Calculated properties

formula & space group & functional & formation energy [eV per atom] \\
\hline
TiGe$_{3}$O$_{8}$ & Immm & PBEsol & -1.99 \\